Simulation summary

Task: estimate the WC result for AlGa3O6 (#8) (remark: doubtful: it includes the strain energy of another functional's geometry).
Answer: ΔE_mix vs. C2/m Al2O3 and C2/m Ga2O3 -6.132 meV/atom

Q: What does WC give for monoclinic AlGaO3 (#12) (remark: doubtful: it includes the strain energy of another functional's geometry)?
A: The ΔE_mix vs. C2/m Al2O3 and C2/m Ga2O3 is -20.03 meV/atom.